First-principles data

Task: estimate the DFT (PBE) result for monoclinic AlGa₂InP₄ (Pm) (+1.5% (010) biaxial strain).
Answer: volume 23 Å³ per atom